Calculations on interstitial Cl at the perfect 60° dislocation in Si [Fd-3m] (Burgers vector 1/2⟨110⟩, line along ⟨110⟩, glide plane (111), core structure: glide set, with a 5/7 ring and its core atoms paired along the line, one defect per 15.4 Å of line) with r2SCAN (remark: this method missed its lab check; the clean dislocation would itself be charged) yield a defect–dislocation interaction energy at defect charge q = +1, with attraction counted as positive of 2.47 eV.

With r2SCAN, we obtain for Si on C's site at the Si core of the basal 30° Shockley partial in SiC [P63mc] (4H polytype, Burgers vector 1/3⟨1-100⟩, line along ⟨11-20⟩, glide plane (0001), core structure: glide set, with its core atoms paired along the line, one defect per 12.3 Å of line) (remark: this method missed its lab check in Si) a defect–dislocation interaction energy at defect charge q = 0, with attraction counted as positive of 1.41 eV.

With r2SCAN, we obtain for Bi on As's site at the Ga core of the Lomer edge dislocation in GaAs [F-43m] (Burgers vector 1/2⟨110⟩, line along ⟨110⟩, glide plane (001), core structure: 5/7 ring, one defect per 16.0 Å of line) (remark: this method missed its lab check in Si; the crystal between the cell's cores is strongly sheared) a defect–dislocation binding energy at EF = EV + 0.24 eV, positive for attraction of 1.09 eV and a defect–dislocation binding energy at EF = EV + 0.37 eV, positive for attraction of 1.09 eV.